Q: What does PBE0-D3(BJ)/SMD//B3LYP-D4 give for the silicon nitride wet-etch step in which H2O cleaves the Si-N bond of the model cluster Si(OH)<sub>3</sub>-NHSi(NH<sub>2</sub>)<sub>3</sub> in aqueous solution (+3 explicit H2O, pure H2O, associative) (remark: this method missed its lab check)?
A: The relative Gibbs energy of the post-reaction complex (25 °C, separated reactants as zero) is -28.3 kJ mol⁻¹.

Q: What does PBEsol on HSE06 geometries give for Mn<sub>La</sub> in hexagonal lanthanum(III) oxide (space group P-3m1, trigonal) (charge 0, spin 2, about C1 symmetry, nucleus: O with 1 Mn at 1.93 Å and 3 La at 2.40 to 2.43 Å, 1.93 Å from the atom with the most spin)?
A: The isotropic ¹⁷O HFCC is -0.22 MHz, the ¹⁷O dipolar hyperfine coupling T (A∥ = a<sub>iso</sub> + 2T) is 1.88 MHz, the C<sub>Q</sub>(¹⁷O) is -2.85 MHz and the Voronoi spin population of the atom is 0.055 electrons.